Simulation summary

(11-20)-oriented Al2CTe surface (space group R3m), 5.4 Å thick / WC / E_vac − E_VBM 4.2 eV
YOI (space group P4/nmm), nanosheet, N = 3 layers / DFT (PBEsol) / E_vac − E_VBM 6.3 eV
gallium aluminum indium phosphide GaAlInP3 (space group P3m1), (11-20) surface plane, 9.9 Å thick / DFT (PBEsol) / E_vac − E_VBM 5.4 eV
(111)-oriented cuprite-type Ag2O surface, 8.2 Å thick / revPBE / E_vac − E_VBM 5.0 eV
indium gallium sulfide InGaS2 (space group R3m), nanosheet, 1 monolayer / DFT (PBEsol) (remark: doubtful) / E_vac − E_VBM 6.1 eV
lithium gallium oxide LiGaO2 (space group P4/mmm), (110) surface plane, 4.2 Å thick / HSE06@PBE / E_vac − E_VBM 7.2 eV
scandium gallium nitride Sc2GaN3 (space group I4/mmm), (001) surface plane, 13.2 Å thick / DFT (PBEsol) / E_vac − E_VBM 3.5 eV
(0001)-oriented corundum-type In2O3 surface (space group R-3c), 12.1 Å thick / r2SCAN meta-GGA / E_vac − E_VBM 6.4 eV; vs lab value: In2O3 (Ia-3): ionisation energy = 8.15 eV
(110)-oriented anatase-type ZrO2 surface, 7.0 Å thick / HSE06@PBE / E_vac − E_VBM 7.1 eV
GaAl2PAs2 (space group I-4m2), (100) surface, 4.0 Å film / HSE06@PBE / E_vac − E_VBM 5.9 eV
yttrium vanadium oxide YVO4 (space group I4_1/amd), (110) surface plane, 10.1 Å thick / revPBE / E_vac − E_VBM 7.4 eV
Al4P2AsSb (space group R3m), (11-20) surface, 10.1 Å film / revTPSS / E_vac − E_VBM 5.0 eV